1. β-Si$_3$N$_4$ (0001) with 6.0 NH$_2$ and 6.0 NH per square nanometre, in which 4.0 NH$_2$ per square nanometre have been exchanged for F, one impact of a neutral 50 eV Ar atom, 0 K slab, normal-incidence trajectory whose line lies 1.43 Å from F 0.2 Å under the top and 1.64 Å from H 0.8 Å under the top: r2SCAN molecular dynamics (remark: not checked against measurements; a longer run might end differently; one trajectory, not a mean) relaxed retained-Ar depth below the host's top atom, negative above it -1.7 Å, distance from the Ar that stays to the nearest H atom (after relaxing) 3.20 Å, number of unrestored bonds in the slab between the remaining atoms, after relaxing 8, bond formation count in the slab between the remaining atoms, after relaxing 7